Simulation summary

With r2SCAN+rVV10, we obtain for a substrate-free HfO2 film with a thickness of 6 cation layers, cut parallel to the (010) plane of the polar Pca21 crystal (polar axis c, with 1 × (O replaced by 2 Cl) on each face per 26 Å² cell) (remark: not checked against measurements) a surface energy (mean of both faces, relative to the crystal and free HCl and H2O at 0 K) of 1.32 J/m2, an energy relative to the bulk monoclinic (P21/c) phase and free HCl and H2O at 0 K of 406.6 meV per cation, an energy of the crystal that it was cut from relative to the bulk monoclinic (P21/c) phase of 44.8 meV per cation, an energy change from the bare film (per O replaced by 2 Cl, taking up HCl and giving off H2O, negative if favorable) of -1.657 eV, a magnitude of the difference between its faces' vacuum levels of 0.00 eV and a change in ionisation energy from the bare film (from the bulk band edge, mean of both faces) of 1.06 eV.